Simulation summary

Task: estimate the r²SCAN result for α-Sm2S3 in Pnma (at 600 K).
Answer: lattice contribution to the thermal conductivity 1.4 W/m·K, lattice thermal conductivity κ_l in the absence of isotopic disorder 1.4 W/m·K, lattice thermal conductivity at a grain size of 100 nm 1.2 W/m·K, lattice thermal diffusivity (D_lat) 0.79 mm²/s, constant-volume heat capacity 1.77 MJ/(m³ K) and anharmonic phonon linewidth as a percentage of phonon frequency (weighted by heat capacity) 4.5